{"compound": "H₈N₂ClF", "space_group": "#216", "system": "under 5 GPa", "method": "MS2", "mean electron effective mass [electron masses]": 0.44}
{"compound": "NbAs", "space_group": "#109", "system": "uniaxial [110] strain of -0.75%", "method": "DFT-r2SCAN", "mean transverse strain [%]": 0.175}
{"compound": "C₉H₅N", "space_group": "#2", "system": "(001) biaxial strain, ε = +1.5%", "method": "r²SCAN+rVV10", "calculated smallest direct gap [eV]": 3.167}
{"compound": "tetragonal perovskite NbKO₃", "system": "[110], [001] shear strain component = +5.4%", "method": "TPSS", "remark": "doubtful: the cells may differ in a second way, such as a distortion that only some of them made, so their differences needn't come from the stated change", "mean electron effective mass [electron masses]": 0.55}
{"compound": "MnNi₃Y₂Ge₄", "space_group": "#115", "system": "(001) biaxial strain, ε = -1.6%", "method": "DFT-PBEsol", "remark": "doubtful", "spin polarisation near the Fermi level [%]": 12.63, "energy relative to the unstrained cell [meV/atom]": 4.385}
{"compound": "VScB₂O₆", "space_group": "#148", "method": "DFT-HSE06", "largest spin moment on one atom [μB]": 1.588}
{"compound": "TiHfMgO₅", "space_group": "#36", "system": "(001) biaxial strain, ε = +1.6%", "method": "DFT-r2SCAN", "volume [Å³ per atom]": 12.5}
{"compound": "IrCoF₆", "space_group": "#148", "method": "DFT-HSE06", "net magnetic moment [μB per atom]": 0.50}
{"compound": "AuCaAs", "space_group": "#187", "method": "DFT-PBEsol", "density of states within about 0.2 eV of the Fermi level [states/eV per atom]": 0.293, "mean Fermi velocity [10⁵ m/s]": 4.618}
{"compound": "Bi₄Rh₃CoP₄", "space_group": "#1", "method": "DFT-r2SCAN", "formation energy [eV per atom]": -0.38}
{"compound": "AuTePSe", "space_group": "#160", "method": "DFT-HSE06", "remark": "doubtful: the gap is so narrow that the bands may be inverted", "mean electron effective mass [electron masses]": 0.06}
{"compound": "FeOsLa₂Si₄", "space_group": "#38", "method": "DFT-r2SCAN", "formation energy [eV per atom]": -0.66}